Calculated properties

Within DFT-PBEsol, CaCdNb4O12 in C2/m (remark: doubtful: the cell and its end members may not have kept one structure) is found to have a ΔE_mix vs. P-31m CaNb2O6 and P-31m CdNb2O6 of 1.251 meV per atom.